At the GGA-PBEsol level, SnCsCl3 (space group Pnma) shows a calculated electronic band gap of 3.02 eV. Experimentally, SnCsCl3 (phase not stated) has an optical gap of 2.88 eV (optical transmission).
According to HSEsol, TiPt2 (space group Immm) has a calculated electronic band gap of 0.00 eV.
At the MN12-SX level, GaBNP (space group P3m1) (under 2 GPa) shows a calculated electronic band gap of 1.31 eV.
According to WC, ZnLa2Ca (space group P4mm) has a calculated electronic band gap of 0.00 eV.
At the r²SCAN level, Sn2AuCu3 (space group P-3m1) shows a calculated electronic band gap of 0.00 eV.
At the DD-RSH-CAM level, K2CsI3 (space group P-3m1) shows a calculated electronic band gap of 6.41 eV.
At the HSEsol level, Ga2PdPtTi2 (space group P-6m2) (under 12 GPa) shows a calculated electronic band gap of 0.00 eV.
According to HSE, ZnNaRbS2 (space group C2/c) (using the CsNaZnS2 cell parameters) has a calculated electronic band gap of 3.20 eV.
According to HISS, YSi2 (space group P6/mmm) (uniaxial [1-100] strain of +2.4%) has a calculated electronic band gap of 0.00 eV. As measured, unstrained YSi2 (phase not stated) has a band gap of 0 eV (metallic, no gap).
According to HSE, MgSe (space group P42/mnm) (+1.12% [001]/[110] shear strain) has a calculated electronic band gap of 3.64 eV. Experimentally, unstrained MgSe (zincblende, F-43m) has a band gap of 4.0 eV.
At the r²SCAN+SOC level, ordered Sn0.4Si0.2Ge0.4 (space group R3m) (under 4 GPa) shows a calculated electronic band gap of 0.00 eV.
At the HSE level, AuNiO2 (space group P63/mmc) (on the lattice of AuRhO2) shows a calculated electronic band gap of 0.00 eV.
According to r²SCAN0, CuBiSeO (space group P4/nmm) ((001) biaxial strain, ε = -0.75%) has a calculated electronic band gap of 2.21 eV. Experiment gives unstrained CuBiSeO (ZrSiCuAs type, P4/nmm) a band gap of 0.8 eV (approximate).
According to r²SCAN+rVV10, GaKO2 (space group Pna21) has a calculated electronic band gap of 3.81 eV.
At the r²SCAN level, LuAcTe3 (space group Cmcm) shows a calculated electronic band gap of 0.51 eV.
According to HISS, ZnBa2F6 (space group P-3m1) (uniaxial [0001] strain of -1.5%) has a calculated electronic band gap of 9.48 eV.
At the r²SCAN+D4 level, ordered HgS0.2Te0.8 (space group R3m) shows a calculated electronic band gap of 0.00 eV.
At the HSE level, Sr4GeS5 (space group I4) (at 1 GPa) shows a calculated electronic band gap of 3.11 eV.
At the RS-DDH level, ordered Hf0.5Ti0.5S3 (space group Pm) shows a calculated electronic band gap of 1.41 eV.
According to HSE, Fe2Gd (space group F-43m) has a calculated electronic band gap of 0.00 eV.
According to HSE, ordered GaP0.2Sb0.8 (space group Cm) has a calculated electronic band gap of 0.78 eV.
According to r²SCAN+SOC, CoMn3 (space group Pm-3m) (using the Mn3Ir cell parameters) has a calculated electronic band gap of 0.00 eV.
According to sX-LDA, MoIrRuNb (space group Pmmm) (using the NbRuIrCo cell parameters) has a calculated electronic band gap of 0.00 eV.
According to BEEF-vdW, PdPtTa2 (space group Cmmm) has a calculated electronic band gap of 0.00 eV.
According to r²SCAN+rVV10, ZrLiNaF6 (space group P312) has a calculated electronic band gap of 7.65 eV.
At the DD-RSH-CAM level, V2SrBa2O8 (space group R-3m) shows a calculated electronic band gap of 7.33 eV.
At the HSE level, Ga2SnTe (space group I-42d) shows a calculated electronic band gap of 0.55 eV.
At the HSEsol+SOC level, HfSc2O5 (space group Cmcm) shows a calculated electronic band gap of 6.50 eV.
At the HISS+SOC level, NiRu2Hf3 (space group P4/mmm) (using the Hf3Ru2Ir cell parameters) shows a calculated electronic band gap of 0.00 eV.
At the r²SCAN level, TlPbCsCl6 (space group P312) ((11-20) biaxial strain, ε = +1%) shows a calculated electronic band gap of 2.40 eV.
According to TASK, RhNaKRbH6 (space group P3m1) has a calculated electronic band gap of 4.28 eV.
According to r²SCAN, AlAgSeTe (space group I212121) has a calculated electronic band gap of 1.61 eV.